DFT results

Crystal & Space group & Method & Result \\
\hline
LaIrGaSi & Cmcm & mBEEF & electronic density of states near the Fermi level (within about 0.2 eV) 0.618 states/eV per atom \\
Cu2ZnGeS4 & Ama2 & DFT (PBEsol) & formation energy per atom -0.48 eV per atom \\